r2SCAN run on germanium migration along a Σ5 [001](310) symmetric tilt grain boundary of bcc-Mo (remark: this method missed its lab check) finished: migration activation energy Em of interstitial(cy) Ge parallel to [001] = 1.37 eV, migration activation energy Em of interstitial(cy) Ge parallel to [1-30] = 1.37 eV
PBEsol run on Ge diffusion along the coincidence interface of Cu(111) with Ti-terminated TiN(111), matched at 4:3 surface cells, rotated by 30°, TiN strained by -2.4% and -2.4% (remark: the same calculation in r2SCAN missed its lab check; an idealized interface; may depend on the cell's width) finished: migration activation energy Em of interstitial(cy) Ge parallel to [-101] = 0.57 eV, migration activation energy Em of interstitial(cy) Ge parallel to [1-21] = 0.57 eV
r2SCAN run on GB diffusion of Ge in the Σ5 (310)[001] symmetric tilt GB of fcc Rh (remark: this method missed its lab check; may depend on the cell's width) finished: migration activation energy Em of interstitial(cy) Ge parallel to [001] = 1.41 eV, migration activation energy Em of interstitial(cy) Ge parallel to [1-30] = 1.35 eV